Simulation summary

Task: estimate the DFT (PBEsol) result for trigonal InGaNAs(11-20) surface in P3m1 (7.5 Å thick layer).
Answer: ionization energy 5.1 eV

Task: estimate the rev-vdW-DF2 result for a nanosheet of germanane (germanium monohydride) in P-3m1 (thickness of 2 layers).
Answer: ionization energy 5.1 eV

Q: What does DFT (PBEsol) give for wurtzite magnesium telluride(10-10) surface in P6_3mc (8.0 Å thick layer)?
A: The ionization energy is 6.0 eV.

Task: estimate the DFT-LDA result for a nanosheet of rhombohedral boron nitride (1 monolayer).
Answer: ionization energy 6.2 eV